DFT results

1. hydroxylated wurtzite ZnO(0001) (5.6 bridging OH/nm²), surface Zn atom (bonded to 3 O, and to C of the adsorbate; 1.0 Å below the adsorbate-free surface's top heavy atom) beside reacted InMe3 (split into C2H6In (on O) and CH3 (on Zn)), adsorbate coverage of 0.92 per nm²: HSE06 ΔSCF on r²SCAN+rVV10 geometries (remark: its lab check passed, but had no case like this; the slab has an unscreened polarization field; the slab's own field lowers the top's lines by roughly 0.2 eV against the substrate's; other products may be lower) core-level Zn 2p3/2 binding-energy shift (relative to the substrate's own line) -0.11 eV